α-GaN, complex formed by Be substituting for Ga and F substituting for N, charge +1, Cs symmetry by PBEsol at r2SCAN's lattice => ⟨d(Be–N)⟩ over 3 N neighbors of the defect Be 1.711 Å, ⟨d(F–Ga)⟩ over 3 Ga neighbors of the defect F 2.127 Å